Calculated properties

antipolar orthorhombic Pbca ZrO2 with a barium cation fraction of 6.25% and a compensating oxygen-vacancy concentration of 3.12% of O sites (εxx = εyy = +2% referred to the polar phase's (001) plane, this phase's own lowest-energy orientation, one SQS realization, Zr30Ba2O62) was studied in HSE06 on r2SCAN+rVV10 geometries (remark: not checked against measurements), where its calculated Eg (counting any defect levels) equals 5.3 eV.

Within HSE06 on r2SCAN+rVV10 geometries, orthorhombic (oIII, Pca2_1) ZrO2 with 3.12% of its oxygen sites left vacant without charge compensation (clamping: polar-phase (001) plane at 0% biaxial strain, orientation: lowest in energy for this phase, cell: Zr32O62) (remark: not checked against measurements) is found to have a calculated Eg (counting any defect levels) of 2.2 eV.